Simulation summary

## Ir(cod)Cp adsorbed on Ir(111) precovered with 1.2 (Cp) per nm², 1.61 nm² cell, cod: 1,5-cyclooctadiene
r2SCAN+rVV10//rev-vdW-DF2 results
remark: the same calculation in rev-vdW-DF2 missed its lab check on clean surfaces; it binds differently on the clean surface
shift in adsorption energy vs. the clean surface (positive if weaker): 0.23 eV

## CH3CH2OH adsorbed on the (0001) face of ruthenium after preadsorption of 1.9 C5H4CH3 groups per nm², A = 1.59 nm²
optB88-vdW//rev-vdW-DF2 results
remark: the same calculation in rev-vdW-DF2 missed its lab check on clean surfaces; the clean surface's cell may differ in width
shift in adsorption energy vs. the clean surface (positive if weaker): 0.06 eV

## Rh(C2H4)2(acetylacetonate) adsorbed on the Rh(111) surface pre-covered by 10.2 H atoms per nm², 1.57 nm² cell, acac: acetylacetonate
RPBE//rev-vdW-DF2 results
remark: the same calculation in rev-vdW-DF2 missed its lab check on clean surfaces; it may split as it lands
shift in adsorption energy vs. the clean surface (positive if weaker): 0.37 eV

## B-precovered Mo(321) (16.2 B per nm²) with adsorbed MoO2Br2, A = 1.11 nm²
optB88-vdW//rev-vdW-DF2 results
remark: the same calculation in rev-vdW-DF2 missed its lab check on clean surfaces; it may split as it lands; an adsorbed state may be short-lived; the search may have missed a lower arrangement of the layer
shift in adsorption energy vs. the clean surface (positive if weaker): 2.87 eV

## SiH3Cl adsorbed on a Co/Si-terminated CoSi(100) slab already carrying 3.2 Me-amd per nm², 1.56 nm² cell, Me-amd: N,N'-dimethylacetamidinate
optB88-vdW//rev-vdW-DF2 results
remark: the same calculation in rev-vdW-DF2 missed its lab check on clean surfaces; the surface itself rearranges; the layer rearranges into a higher form than its reference, and a lower one may exist; it may split as it lands; the layer has a lower arrangement that the search missed; the clean surface's cell may differ in width
shift in adsorption energy vs. the clean surface (positive if weaker): 0.83 eV

## Ru(acac) adsorbed on Al-terminated RuAl(100) precovered with 7.4 Al per nm², 1.61 nm² cell, acac: acetylacetonate
RPBE//rev-vdW-DF2 results
remark: the same calculation in rev-vdW-DF2 missed its lab check on clean surfaces; the surface itself rearranges; the clean surface's cell may differ in width
shift in adsorption energy vs. the clean surface (positive if weaker): -0.51 eV

## SiH2I2 adsorbed on Ni-terminated δ-Ni2Si(100) (axes b < a < c) precovered with 22.9 Ni per nm², A = 1.05 nm²
RPBE//rev-vdW-DF2 results
remark: the same calculation in rev-vdW-DF2 missed its lab check on clean surfaces; it may split as it lands; an adsorbate has partly split; an adsorbed state may be short-lived; it binds differently on the clean surface
shift in adsorption energy vs. the clean surface (positive if weaker): 1.07 eV

## SiH3SiH2SiH2 on Ni/Si-terminated NiSi(111) with preadsorbed acac (1.9 nm⁻²), 1.54 nm² cell, acac: acetylacetonate
r2SCAN+rVV10//rev-vdW-DF2 results
remark: the same calculation in rev-vdW-DF2 missed its lab check on clean surfaces; the clean surface's cell may differ in width
shift in adsorption energy vs. the clean surface (positive if weaker): 0.12 eV

## AlI3* on Al/Ni-terminated NiAl(110) bearing 1.2 pre-adsorbed N,N′-diisopropylacetamidinate (iPr-amd) ligands per nm², 1.64 nm² cell, iPr-amd: N,N'-diisopropylacetamidinate
RPBE//rev-vdW-DF2 results
remark: the same calculation in rev-vdW-DF2 missed its lab check on clean surfaces; a bond is so stretched that an adsorbate may be little more than its pieces; an adsorbed state may be short-lived; it may split as it lands; the clean surface's cell may differ in width
shift in adsorption energy vs. the clean surface (positive if weaker): 1.36 eV

## SiHCl3 adsorbed on Si-terminated Mo3Si(110) precovered with 11.8 N per nm², 1.35 nm² cell
optB88-vdW//rev-vdW-DF2 results
remark: the same calculation in rev-vdW-DF2 missed its lab check on clean surfaces; the surface itself rearranges; the layer rearranges into a lower form than its reference; may include a further rebuilding of the surface; it binds differently on the clean surface
shift in adsorption energy vs. the clean surface (positive if weaker): -0.05 eV